crystal	symmetry	functional	E<sub>form</sub> [eV/atom]
AuHSe	P-1, No. 2	BEEF-vdW	0.11